Computed values

Compound & Case & Functional & Remark & Result \\
\hline
SiF$_2$(ads) → SiF(ads) + F(ads) on the Mo(111) surface & - & r2SCAN+rVV10//rev-vdW-DF2 & the same calculation in rev-vdW-DF2 missed its lab check & activation energy (E$_a$) relative to the adsorbed reactant state 0.31 eV; apparent activation energy relative to the gas-phase reactant -3.33 eV \\
PF$_2$O(ads) → PFO(ads) + F(ads) on the Rh(111) surface & - & optB88-vdW//rev-vdW-DF2 & the same calculation in rev-vdW-DF2 missed its lab check & activation energy (E$_a$) relative to the adsorbed reactant state 1.20 eV \\
reaction Ru(Cp)* → Ru* + (Cp)* on Ru(10-11) & - & rev-vdW-DF2 & this method missed its lab check; the saddle has no imaginary mode on a rigid slab; the barrier may be too low, as DFT didn't follow the whole path; DFT didn't follow the whole path & activation energy (E$_a$) relative to the adsorbed reactant state 0.74 eV \\
dissociation of adsorbed CCHCHCHC into adsorbed CHCHC and CHC on the Si-terminated TaSi$_2$(10$\bar{1}$2) surface & - & rev-vdW-DF2 & this method missed its lab check; the surface itself rearranges & activation energy (E$_a$) relative to the adsorbed reactant state 0.86 eV \\
C$_2$H$_4$(ads) → CH$_2$CH(ads) + H(ads) on the Ir(211) surface & - & rev-vdW-DF2 & this method missed its lab check & activation energy (E$_a$) relative to the adsorbed reactant state 0.27 eV; apparent activation energy relative to the gas-phase reactant -1.74 eV \\
the reaction Ti(CH3NCH2)(N(CH3)2)Cl2* → Ti(N(CH3)2)Cl2* + CH3NCH2* on Al-terminated Al3Ti(110) & - & RPBE//rev-vdW-DF2 & - & activation energy (E$_a$) relative to the adsorbed reactant state 0.29 eV \\
dissociation of adsorbed COOH into adsorbed CO and OH on the Si-terminated NiSi$_2$(111) surface & - & r2SCAN+rVV10//rev-vdW-DF2 & the same calculation in rev-vdW-DF2 missed its lab check & activation energy (E$_a$) relative to the adsorbed reactant state 0.73 eV \\
H atom transfer from adsorbed CH$_3$O to the Si-terminated (112) surface of tetragonal WSi$_2$, leaving HCHO* & - & optB88-vdW//rev-vdW-DF2 & the same calculation in rev-vdW-DF2 missed its lab check & activation energy (E$_a$) relative to the adsorbed reactant state 1.76 eV \\
reaction AlCl3* → AlCl2* + Cl* on Al/Ni-terminated NiAl(110) precovered with 7.5 Cl per nm² & slab area 0.94 × 10⁻¹⁴ cm² per cell & optB88-vdW//rev-vdW-DF2 & the same calculation in rev-vdW-DF2 missed its lab check on clean surfaces' barriers; the layer rearranges into a higher form than its reference, and a lower one may exist; an adsorbed state may be short-lived; the barrier may be too high, as the path starts above the reactants' lowest state; the saddle has no imaginary mode on a rigid slab & activation energy (E$_a$) relative to the adsorbed reactant state 0.90 eV \\
decomposition of surface-bound SiBr$_3$CH$_3$ to surface-bound SiBr$_3$ and CH$_3$ on silicon-terminated C54-TiSi$_2$(111) & - & rev-vdW-DF2 & this method missed its lab check & activation energy (E$_a$) relative to the adsorbed reactant state 1.93 eV; apparent activation energy relative to the gas-phase reactant 1.46 eV \\
CH3CNCH_ad → CH3CNC_ad + H_ad on δ-Ni2Si (100) (Ni-terminated, axes b < a < c) & - & r2SCAN+rVV10//rev-vdW-DF2 & the same calculation in rev-vdW-DF2 missed its lab check & activation energy (E$_a$) relative to the adsorbed reactant state 0.59 eV \\
TiHNCl* dissociation into TiHCl* and N* on the N/Ti-terminated TiN(100) surface & - & rev-vdW-DF2 & this method missed its lab check & activation energy (E$_a$) relative to the adsorbed reactant state 2.97 eV \\
reaction Mo((CH3)3CN)2(N(CH3)2)2* → Mo((CH3)3CN)(N(CH3)2)2* + (CH3)3CN* on Si-terminated Mo3Si(110) & - & r2SCAN+rVV10//rev-vdW-DF2 & the same calculation in rev-vdW-DF2 missed its lab check; the barrier may be far too high, as the path may not begin at the reactant's lowest pose & activation energy (E$_a$) relative to the adsorbed reactant state 1.33 eV; apparent activation energy relative to the gas-phase reactant -2.05 eV \\
O–Si bond scission of SiO* to O* + Si* over W(110) & - & optB88-vdW//rev-vdW-DF2 & the same calculation in rev-vdW-DF2 missed its lab check & activation energy (E$_a$) relative to the adsorbed reactant state 0.13 eV; apparent activation energy relative to the gas-phase reactant -3.17 eV \\
CH$_3$CHCH(a) → CH$_2$CHCH(a) + H(a) on HfN(100)-Hf/N & - & optB88-vdW//rev-vdW-DF2 & the same calculation in rev-vdW-DF2 missed its lab check; the program warned about an electronic state & activation energy (E$_a$) relative to the adsorbed reactant state 1.17 eV \\
COOH(a) → CO$_2$(a) + H(a) on CoSi$_2$(110)-Co/Si & - & optB88-vdW//rev-vdW-DF2 & the same calculation in rev-vdW-DF2 missed its lab check & activation energy (E$_a$) relative to the adsorbed reactant state 0.92 eV \\
reaction Al(CH3)(Cp)* → Al(CH3)* + (Cp)* on Al/Rh-terminated RhAl(110) & - & rev-vdW-DF2 & this method missed its lab check & activation energy (E$_a$) relative to the adsorbed reactant state 0.27 eV \\